Calculated properties

When the reaction Rh(MeCp)(chd)* → Rh(MeCp)* + chd* on Rh(211) precovered with 7.3 CO per nm² (1.78 nm² cell, chd: 1,3-cyclohexadiene) is calculated with harmonic transition-state theory on optB88-vdW//rev-vdW-DF2 (remark: the same calculation in rev-vdW-DF2 missed its lab check on clean surfaces' barriers; the saddle has no imaginary mode on a rigid slab; the layer rearranges into a higher form than its reference, and a lower one may exist; the saddle is mainly another motion than the bond's breaking; may be too fast, as any rise to the separated fragments isn't counted), the log10 of the forward rate constant in s⁻¹ (200 °C) is -4.5, the log10 of the forward rate constant in s⁻¹ (300 °C) is -1.6, the log10 of the forward rate constant in s⁻¹ (400 °C) is 0.5 and the log10 of the reaction probability per collision from the gas (300 °C, if the layer doesn't block it) is 0.0.
We ran transition-state theory on r2SCAN+rVV10 on the reaction Si-O + H2 → Si-H + H-O of one molecule with one Si-O bond in x = 1.5 composition of a-SiOₓ modeled by Si44O66 (at one 1.65 Å bond picked for a low product, with the attacked Si bonded to 2 O and 2 Si, and the leaving O to 2 Si at an angle of 153° to the bond) (remark: not checked against measurements; the glass is a bond-switching model; may be several orders of magnitude too high; no tunnelling or back reaction) and found that its log10 of the rate constant in s⁻¹ (once the molecule is beside the bond, 25 °C) is -21.4 and its log10 of the rate per bond in s⁻¹ (in equilibrium with the gas at 1 bar, 25 °C) is -28.5.
When the 24 Ga atoms in non-crystalline In–Ga–Zn oxide with [In]:[Ga]:[Zn] = 3:2:1 (defect-free, quenched sample 8) is calculated with LAK on r2SCAN geometries (remark: such values missed their lab check; a learned potential made the glass), the mean size of the quadrupole coupling C_Q of ⁷¹Ga (over all) is 14.6 MHz, the mean size of the quadrupole coupling C_Q of ⁷¹Ga (over the 15 bonded to 4 O) is 15.9 MHz and the mean size of the quadrupole coupling C_Q of ⁷¹Ga (over the 9 bonded to 5 O) is 12.5 MHz.
When the reaction Hf(NH3)Br3* → Hf(HBr)(NH2)Br2* on Hf/N-terminated HfN(100) is calculated with optB88-vdW//rev-vdW-DF2 (remark: this method puts whole depositions too far uphill; a structure isn't fully relaxed; a bond is so stretched that an adsorbate may be little more than its pieces), the reaction energy (each species adsorbed separately) is 1.10 eV.
We ran r2SCAN with HSE06 band edges + a polaron self-interaction correction on Cd on Be's site in wurtzite BeO (P63mc) (remark: the host's gap may be too narrow) and found that its transition level above valence band (+1/0) is 1.04 eV and its transition level below conduction band (+1/0) is 8.53 eV.
When the aqueous cleavage of the Si-Si bond of SiH(SiH3)2-SiH3 (a cluster model of silicon) by HF (6 further explicit waters, etchant at 1 mol/L, an alternative to the lowest path found, associative path) is calculated with LC-ωPBE-D3(BJ)/SMD//B3LYP-D4 (remark: this method missed its lab check), the Gibbs energy barrier at 25 °C (largest rise from the reactants or any minimum reached first) is 137.8 kJ/mol.
When a C vacancy near the interface of SiO2 on 4H-SiC(1-100) (5.6 Å into the 4H-SiC from interface 1, at a site bonded to 4 Si) is calculated with r²SCAN (remark: one site in one model; the same calculation in HSE06 missed its lab check), the effective correlation energy U (charge -1) is 0.17 eV.
We ran r2SCAN+rVV10 on a shorted capacitor of polar (Pca21) HfO2 (111) between Ru(0001) electrodes (6 cation planes thick, hcp Ru strained to fit the film, abrupt single-domain model, polarization counted from cubic fluorite, with 1/2 N added for each outermost cation at its top interface, polarized away from the top interface, at the interface that the polarization points toward) (remark: not checked against measurements) and found that its areal density of contacts from the film's O to the electrode's Ru is 6.7 per nm², its shortest length of contacts from the film's O to the electrode's Ru is 2.05 Å, its mean length of contacts from the film's O to the electrode's Ru is 2.10 Å, its areal density of contacts from the film's Hf to the electrode's Ru is 31.2 per nm², its shortest length of contacts from the film's Hf to the electrode's Ru is 2.98 Å and its mean length of contacts from the film's Hf to the electrode's Ru is 3.36 Å.
We ran r2SCAN molecular dynamics on the recoil ejection of Si from the surface of fluorine-terminated silicon (100) in the 2×1 reconstruction (one F at each end of every dimer) (kick along the outward normal to the Si atom, which has 4 Si-Si bonds to the surface and lies 2.71 Å below the highest atom, 1.18 nm² cell at 0 K, one trajectory after a recoil of 13.61 eV) and found that its rise of the Si (at 5.68 fs) is 0.54 Å, its rise of the Si (at 11.96 fs) is 1.07 Å, its rise of the Si (at 17.87 fs) is 1.51 Å, its rise of the Si (at 25.79 fs) is 2.03 Å, its rise of the Si (at 34.72 fs) is 2.54 Å and its rise of the Si (at 44.52 fs) is 3.05 Å.
We ran rev-vdW-DF2 on the HI* to H* + I* step over Si-terminated tetragonal MoSi2(112) pre-covered by I at 6.5 per nm² (1.24 nm² cell) (remark: this method missed its lab check on clean surfaces' barriers; the surface itself rearranges; the layer rearranges into a lower form than its reference; the layer rearranges into a higher form than its reference, and a lower one may exist; the layer has a lower arrangement that the search missed) and found that its reverse activation barrier from the separately adsorbed products is 0.81 eV.
When the reaction Ge-Se + H2 → Ge-H + H-Se of one molecule with one Ge-Se bond in GeSe (amorphous) (mean over 3 typical bonds) is calculated with PBE0-D3(BJ) on r2SCAN+rVV10 geometries (remark: barely checked against measurements; a learned potential made the glass; probably about 0.2 eV too low, to judge by coupled cluster on molecules; many such bonds gave no path; at some sites the attacked bond doesn't fully break), the activation barrier (from the molecule's lowest state beside the bond) is 1.66 eV.
When Cl diffusion along the Σ11 (113)[1-10] symmetric tilt grain boundary in fcc Ir is calculated with RPBE (remark: the same calculation in r2SCAN missed its lab check), the energy of the substitutional Cl above the most stable state of Cl there is 0.00 eV and the energy of the pair of substitutional Cl and a vacancy on Ir sites above the most stable state of Cl there is 0.00 eV.